{"compound": "Tb₂Au₂In", "space_group": "P4/mbm", "method": "phonons alone in r²SCAN, at 300 K", "electron MFP at 300 K from r²SCAN [nm]": 3.9}
{"compound": "TeSe₂", "space_group": "P3̄", "method": "r²SCAN+rVV10", "heat of formation [eV/atom]": 0.00}
{"compound": "ScMn₄Co₈Ga₃", "space_group": "Pm3̄m", "system": "(310) slab", "method": "r²SCAN", "surface energy [J m-2]": 1.96}
{"compound": "Ag₃HgPO₄", "space_group": "C2", "system": "carriers: holes", "method": "HSE06", "smallest eigenvalue of the HSE06 hole effective mass tensor [m_e]": 0.08, "HSE06 hole effective mass along the heaviest direction [m_e]": 1.84, "assured hole density-of-states effective mass (HSE06) [m_e]": 0.50, "valence-band Nv*K* at the HSE06 level": 3.3, "assured Nv*K* for holes (HSE06)": 3.3, "minimum vertical separation between the two highest valence bands near the VBM (HSE06) [eV]": 1.61}
{"compound": "InAlSe₃", "space_group": "Cmc2₁", "method": "rev-vdW-DF2", "heat of formation [eV/atom]": -0.68}
{"compound": "Ba₃NiO₄", "space_group": "R3̄", "method": "r²SCAN+U", "volumetric mass density [g/cm³]": 5.99, "formation energy with respect to competing phases [meV per atom]": 30}
{"compound": "Al₄C₃", "space_group": "P3̄m1", "measured": "Al4C3 (hexagonal, R-3m): density 2.95 g/cm³ (298 K)", "method": "r²SCAN", "volumetric mass density [g/cm³]": 2.98, "formation energy with respect to competing phases [meV per atom]": 18, "cohesive energy (E_coh) [eV/atom]": 5.53}
{"compound": "SrZnO2", "space_group": "Pnma", "system": "(011) surface", "method": "r²SCAN+rVV10", "surface energy [J m-2]": 1.40}